With PBEsol on HSE06 geometries, we obtain for Mg on Si's site in diamond cubic Si [Fd-3m] (charge -1, spin 1/2, about C3v symmetry, nucleus: Si with 4 Si at 2.34 to 2.36 Å, 6.17 Å from the atom with the most spin, mean of 3 alike) a ∫(ρ↑ − ρ↓) dV over the atom's Voronoi cell of 0.018 electrons.